r2SCAN+D3(BJ)+SOC gives Al5Sb2As3 (Cm) (remark: doubtful: it includes the strain energy of another functional's geometry) a formation energy of -0.43 eV atom⁻¹.
r2SCAN meta-GGA predicts that Zr5Mo (C2/m, monoclinic) (+1.2% (001) biaxial strain) has a maximum first-shell Zr–neighbour separation r_max of 3.649 Å and a strain along the (001) plane normal of -1.129 %.
HSE06 hybrid DFT predicts that ordered Cd0.2Zn0.8S0.2Te0.8 (I-4, tetragonal) (remark: without LO-TO splitting) has a highest-frequency Γ mode without LO–TO splitting of 274 cm⁻¹.
r2SCAN meta-GGA predicts that ScCu2YO4 (P-3m1) (remark: doubtful) has a harmonic mean of the directional hole effective masses of 4.672 m0.